Computed values

[GGA-PBEsol] SrMgFeH6 [No. 216]: electron band mass = 0.87 mₑ
[GGA-PBE] BaZrO2Cl2 [No. 99]: electron band mass = 0.74 mₑ
[GGA-PBE] ordered Mg0.5Zn0.5O [No. 156], biaxially strained by +3% in the (0001) plane: electron band mass = 0.25 mₑ
[WC] PbCd4Se5 [No. 44]: electron band mass = 0.68 mₑ
[PBE+D3(BJ)] LuAl2GaO6 [No. 146]: electron band mass = 0.36 mₑ
[LDA] LiAlTi2O6 [No. 25], at 6 gigapascals (remark: doubtful): electron band mass = 3.81 mₑ
[GGA-PBEsol] MgInAlO4 [No. 160], at 3 gigapascals: electron band mass = 0.31 mₑ
[PBEsol+U] RbCuO [No. 139]: electron band mass = 0.54 mₑ
[LAK] ordered LiTa0.5Nb0.5O3 [No. 146], +2.4% biaxial strain parallel to (0001), zero out-of-plane strain (remark: doubtful): electron band mass = 1.74 mₑ
[GFN1-xTB (tight binding)] ordered Si0.25Ge0.75C [No. 215]: electron band mass = 0.52 mₑ
[rev-vdW-DF2] H4SnN2F2 [C2/m], +2.25% shear strain between [001] and [010]: electron band mass = 0.41 mₑ
[r2SCAN+D3(BJ)-ATM] SrHgPCl [No. 25]: electron band mass = 0.30 mₑ